DFT results

We ran SCAN on TiSiC₂ (space group P3m1) (lattice fixed to that of TaSiC₂) and found that its density of states within about 0.4 eV of the Fermi energy is 0.434 states/eV per atom. When alpha-Fe2O3 (space group R-3c) (spins ferromagnetic) is calculated with LDA, the density of states within about 0.4 eV of the Fermi energy is 1.265 states/eV per atom, the spin polarization P close to the Fermi level is -27.01 % and the maximum atom-resolved spin moment is 2.870 μ_B. As measured, Fe2O3 (hematite, R-3c) has an ordered moment of 4.9 μB (for Fe, bulk). We ran RPBE on CoNi₃Si₈ (space group Pmmm) (remark: doubtful) and found that its density of states within about 0.4 eV of the Fermi energy is 0.227 states/eV per atom. We ran PBEsol on TiTaO₄ (space group Pmn2₁) and found that its density of states within about 0.4 eV of the Fermi energy is 0.473 states/eV per atom, its spin polarization P close to the Fermi level is 33.28 % and its maximum atom-resolved spin moment is 0.349 μ_B.